Computed values

## PdTeI (P4₂/mmc, no. 131), r2SCAN structure
LAK + Boltzmann transport with a constant relaxation time results
remark: the same calculation in r2SCAN missed its lab check on Hall coefficients for a constant mean free path; without dispersion, so weakly bound layers or chains may lie too far apart; so anisotropic that a polycrystal's value can lie far from the mean; numerically unsure, as it hardly conducts in one direction
ordinary Hall effect (OHE) coefficient in a weak a-axis magnetic field at 295 K (negative for electrons): -1.04 ×10⁻¹⁰ m³/C
normal Hall coefficient at 295 K in a weak magnetic field parallel to c (negative for n-type conduction): -151 ×10⁻¹⁰ m³/C
295 K ordinary Hall coeff. (low field, avg. over directions, − for electrons, + for holes): -50.9 ×10⁻¹⁰ m³/C

## SiMe3(OMe) adsorbed on bare α-Al2O3(0001), coverage 0.73 per nm², intact
r2SCAN+rVV10 results
remark: at best metastable, as a reacted form is lower in r2SCAN+rVV10
surface preparation energy (distortion to the adsorption geometry): 0.38 eV
adsorbate distortion energy: 0.19 eV
interaction energy of the deformed adsorbate and surface: -2.57 eV
nonlocal correlation contribution to the adsorption energy (dispersion): -0.42 eV